Q: What does vdW-DF2 give for C14 ScFe₂ (P6₃/mmc)?
A: The spin magnetic moment μS on the scandium atom is 0.43 Bohr magnetons and the spin magnetic moment μS on the iron atom is 1.77 Bohr magnetons.

Task: estimate the HSE06+D3 result for hcp Sc (P63/mmc).
Answer: spin magnetic moment μS on the scandium atom 0.46 Bohr magnetons